Crystal & System & Method & H-I distance (forming bond) [Å] & Mayer bond order of the incipient H···I bond \\
\hline
transition structure for gas-phase silyl-group transfer between HfI$_{4}$ and SiH$_{2}$Cl$_{2}$ to form Hf(SiHCl$_{2}$)I$_{3}$ and HI & on the S = 0 spin surface & ωB97X-D3(BJ) & 1.67 & 0.77 \\
activated complex in the gas-phase protolytic reaction between Hf(NH$_{2}$)I$_{3}$ and NH$_{3}$ that yields Hf(NH$_{2}$)$_{2}$I$_{2}$ and HI & on the S = 0 spin surface & ωB97X-D3(BJ) & 1.67 & 0.81 \\
activated complex in the gas-phase protolytic reaction between TaI$_{5}$ and CH$_{3}$SH that yields Ta(CH$_{3}$S)I$_{4}$ and HI & on the S = 0 spin surface & ωB97X-D3(BJ) & 1.70 & 0.74 \\